Calculated properties

HSE06 gives Cu3Cr4Te8 [Imm2] a calculated band gap of 0.00 eV.
HSE06 gives MnCo2RbBr8 [R-3] a calculated band gap of 0.00 eV.